Calculated properties

* P6222 NbSi2(0001) on P63/mmc Ru(10-11), fit 4: r²SCAN+rVV10 work of separation 5.60 J/m², shortest distance across 2.35 Å, contact potential -0.757 eV
* TiN (001)/SrHfO3 (001) (orthorhombic perovskite type) stack: r²SCAN+rVV10 (remark: this method failed a lab check: a work of adhesion's change between two substrates) work of separation 1.08 J/m², work of adhesion (at most twice the metal's surface energy) 1.08 J/m², contact angle 113 degrees
* cubic Co2MnSi (110) with a face-centered cubic Pt (110) overlayer: r²SCAN+rVV10 work of separation 4.70 J/m², shortest distance across 2.45 Å, contact potential 0.644 eV
* body-centered cubic W (100) with an orthorhombic MoGe2 (001) overlayer, coincidence cell 3: r²SCAN+rVV10 work of separation 5.52 J/m², shortest distance across 2.50 Å, contact potential -0.124 eV
* rhombohedral BaTiO3 (11-20) with an orthorhombic CaSnO3 (001) overlayer: r²SCAN+rVV10 work of separation 2.78 J/m², shortest distance across 2.04 Å, interface dipole 0.434 eV
* Cmcm LaRh(010) on Im-3m W(110): r²SCAN+rVV10 work of separation 2.80 J/m², shortest distance across 2.52 Å, contact potential -2.16 eV
* cubic Si (100) with a hexagonal GaN (11-20) overlayer: r²SCAN+rVV10 work of separation 2.19 J/m², shortest distance across 1.80 Å, interface dipole -0.801 eV
* cubic SrZrO3 (110) with a cubic GaSb (110) overlayer: r²SCAN+rVV10 work of separation 1.29 J/m², shortest distance across 1.92 Å, interface dipole 1.32 eV
* rhombohedral Pt3Te4 (0001) with a fcc Ni (110) overlayer: r²SCAN+rVV10 work of separation 2.27 J/m², shortest distance across 2.45 Å, contact potential -0.462 eV
* F-43m ZnSe(110) on Cmcm BaCu4S3(011): r²SCAN+rVV10 work of separation 0.584 J/m², shortest distance across 2.30 Å, interface dipole 0.118 eV
* hexagonal CaIn2P2 (0001) with a hexagonal WC (10-10) overlayer: r²SCAN+rVV10 (remark: this method failed a lab check: work of separation) work of separation 2.39 J/m²
* Ag (111)/LaOCl (001) (matlockite type) stack: r²SCAN+rVV10 (remark: this method failed a lab check: a work of adhesion's change between two substrates) work of separation 0.390 J/m², work of adhesion (at most twice the metal's surface energy) 0.390 J/m², contact angle 133 degrees